DFT results

Within r2SCAN+rVV10, Ni2Se (Cmcm) is found to have an energy per unit area required to peel a layer from the bulk of 29.5 meV/Å² and a non-dispersion part of the exfoliation energy of 8.58 meV/Å².

Within r2SCAN+rVV10, ScSb3Te6 (P21/m) is found to have an average volume per atom of 32 Å³ per atom.